Calculated properties

## Sc9Al3N2 [P-3m1]
r2SCAN results
cell volume per atom: 18.5 Å3/atom